## As7 O24 Pr1 Ti6 [P1]
HSE results
remark: 4f levels left out
calculated smallest direct band-gap energy Eg,dir: 3.34 eV
calculated SOC-corrected band gap: 3.34 eV

## Ca3 Cl10 Cs4 [I4/mmm]
HSE results
calculated band gap: 6.65 eV